First-principles data

CaCuAu4Ga2 intermetallic [R-3m]; DFT-r2SCAN; imaginary part of the dielectric constant due to interband transitions at 0.5 eV 66; imaginary part of the dielectric constant due to interband transitions at 0.75 eV 36; imaginary part of the dielectric constant due to interband transitions at 1 eV 31; imaginary part of the dielectric constant due to interband transitions at 1.25 eV 27; imaginary part of the dielectric constant due to interband transitions at 1.5 eV 22; imaginary part of the dielectric constant due to interband transitions at 2 eV 15